According to r²SCAN+rVV10, a shorted capacitor of polar (Pca21) HfO2 (001) between O-ended RuO2(100) electrodes (8 cation planes thick, rutile RuO2 strained to fit the film, abrupt single-domain model, polarization counted from cubic fluorite, polarized from bottom to top, with one O moved from the film's outermost layer into the electrode at the top interface, one per 79 Å², neutral cell) (remark: not checked against measurements; an electrode reconstructed) has a number of electrons accepted from the defect by the atoms of the bottom electrode itself, from Bader charge analysis of 0.04, a Bader electron transfer ΔN (defect → top-electrode atoms) of 0.17, a Bader charge on the moved O atom of -0.63 e and a d_pen of the moved O past the electrode's first metal plane of 1.83 Å.